According to r²SCAN, rhombohedral TiPtNi2Al4 (R3m) has a heat of formation of -0.6 eV per atom.
At the PBEsol+DMFT level, tetragonal ScTi2Cr3 (P4/mmm) ((001) plane strained biaxially by +3.6%) shows a largest paramagnetic-state d-shell local moment at long times of 2.904 Bohr magnetons and a maximum instantaneous local moment of a d shell of 3.291 Bohr magnetons.